Calculated properties

[r²SCAN] wurtzite ZnO (space group P63mc), vacancy on O's site, neutral (remark: a lower structure may have been missed; this charge state may not be the stable one): separation between the vacancy site and its nearest Zn neighbour = 1.72 Å, radial distance r from the vacancy to the 2nd to 4th nearest of its neighbouring Zn atoms = 1.75 Å